1. gaseous Sc(CH3S)Br2: ωB97X-D3(BJ) dipole moment 1.83 D
2. gaseous Sc(Me-amd)2(SiH3), Me-amd: N,N'-dimethylacetamidinate: ωB97X-D3(BJ) dipole moment 4.10 D
3. gaseous ZrCl3(dmae), name: trichloro(2-dimethylaminoethoxo)zirconium: ωB97M-V without VV10//ωB97X-D3(BJ) dipole moment 7.15 D
4. gaseous WBr2I3: ωB97X-D3(BJ) dipole moment 1.15 D
5. gaseous Ca2(iPr-guan)4, corresponding to a hypothetical crystal of space group P-1 with a primitive cell of 2 formula units, packed as in the Sr analogue: rev-vdW-DF2 dipole moment 1.81 D, mean Ca-N bond length 2.499 Å, mean Ca-C bond length 2.952 Å, mean bridged Ca-Ca distance 3.374 Å
6. gaseous ZnC19H37N3, the monomer of Zn2(C17H32N3)2(Et)2 (C17H32N3 has SMILES CCN(CC)C(=NC1CCCCC1)[N-]C1CCCCC1), from the crystal with space group P-1: rev-vdW-DF2 dipole moment 3.46 D, lowest harmonic wavenumber 11 cm-1
7. gaseous Mo(CH3O)3Cl2: ωB97X-D3(BJ) dipole moment 3.12 D
8. gaseous RhH(SH)Cl(PF3): ωB97X-D3(BJ) dipole moment 2.84 D
9. gaseous Ga(OOH)F2: ωB97X-D3(BJ) dipole moment 2.15 D
10. gaseous Ta(CH3)2F3: ωB97X-D3(BJ) dipole moment 1.72 D
11. gaseous Ir(CH2CHCHCH2)(CH3): ωB97X-D3(BJ) dipole moment 1.72 D
12. gaseous PMe2(NiPr2), name: (diisopropylamino)dimethylphosphine: ωB97M-V without VV10//ωB97X-D3(BJ) dipole moment 1.35 D
13. gaseous Nb(C2H5)CpI(CO)3: ωB97X-D3(BJ) dipole moment 5.41 D
14. gaseous BeCl2, from the I41/acd polymorph, 16 formula units per primitive cell: rev-vdW-DF2 dipole moment 0.00 D, lowest harmonic wavenumber 234 cm-1
15. gaseous Sn(SiCl2CH3)(CH3)3: ωB97X-D3(BJ) dipole moment 2.58 D
16. Os + Ir system (two neutral atoms in free space), lowest electronic state found, positive when Ir carries the partial positive charge: scalar-relativistic r2SCAN dipole moment (1 Å apart) -0.69 D, dipole moment (1.1 Å apart) -0.44 D, dipole moment (1.2 Å apart) -0.40 D, dipole moment (1.3 Å apart) -0.09 D, dipole moment (1.4 Å apart) 0.04 D, dipole moment (1.5 Å apart) 0.10 D